Computed values

r²SCAN gives cubic Mg$_2$Rh$_6$C(111) (Fm$\bar{3}$m, cubic) (13.6 Å film) a work function of 4.68 eV.
HSE gives cubic Fe$_2$NiGa(110) (F$\bar{4}$3m, cubic) (6.0 Å film) a work function of 4.70 eV.
GGA-PBEsol predicts that the (100) surface of Cr5Mn (C2/m) (12.6 Å film) (remark: doubtful) has a work function of 3.88 eV.
HSE predicts that tetragonal CaRuNiSi$_2$(100) (I$\bar{4}$m2, tetragonal) (4.0 Å film) has a work function of 4.25 eV.
DFT-LDA gives hexagonal Mn$_3$Fe(0001) (P6$_3$/mmc, hexagonal) (11.7 Å film) a work function of 4.93 eV.
GGA-PBEsol gives orthorhombic BaAsF(100) (Cmcm, orthorhombic) (8.9 Å film) a work function of 2.51 eV.
r²SCAN gives cubic Hf$_6$Zr$_2$N(111) (Fm$\bar{3}$m, cubic) (5.1 Å film) a work function of 4.31 eV.
HSE predicts that tetragonal Ta$_3$Nb$_4$Rh(110) (P4/mmm, tetragonal) (6.9 Å film) has a work function of 4.58 eV.